Calculations on CaGe$_{2}$O$_{5}$ (space group No. 2) with r2SCAN+rVV10 yield a net magnetization of 0.00 Bohr magnetons per atom. With r2SCAN+rVV10, we obtain for monoclinic gallium(III) sulfide a net magnetization of 0.00 Bohr magnetons per atom. With r²SCAN, we obtain for Mg2RhIrO6 (space group R3) a net magnetization of 0.20 Bohr magnetons per atom. Calculations on Sr2AlVO6 (space group Fm-3m) with r2SCAN+rVV10 yield a net magnetization of 0.00 Bohr magnetons per atom.